{"formula": "Sc5Ta2B12", "sg": "Immm", "xc": "DFT (r2SCAN)", "remark": "the magnetic order is undecided", "maximum local moment m_max [μB]": 0.25, "saturation magnetization [T]": 0.00, "magnitude of the spin polarisation P at the Fermi energy [%]": 0.00, "FM stabilisation energy against the most favourable competing order [meV per magnetic atom]": -1}
{"formula": "TlAgTiTe3", "sg": "Cmcm, orthorhombic", "xc": "DFT (r2SCAN)", "remark": "the magnetic order is undecided", "maximum local moment m_max [μB]": 0.25, "saturation magnetization [T]": 0.00, "magnitude of the spin polarisation P at the Fermi energy [%]": 0.00, "FM stabilisation energy against the most favourable competing order [meV per magnetic atom]": -3.2}
{"formula": "Ni8Cu", "sg": "I4/mmm, tetragonal", "xc": "DFT (r2SCAN)", "maximum local moment m_max [μB]": 0.77, "saturation magnetization [T]": 0.69, "magnitude of the spin polarisation P at the Fermi energy [%]": 79, "FM stabilisation energy against the most favourable competing order [meV per magnetic atom]": 50}
{"formula": "CrNbO4", "sg": "P-1, triclinic", "xc": "HSEsol", "maximum local moment m_max [μB]": 2.42, "saturation magnetization [T]": 0.00, "FM stabilisation energy against the most favourable competing order [meV per magnetic atom]": -3}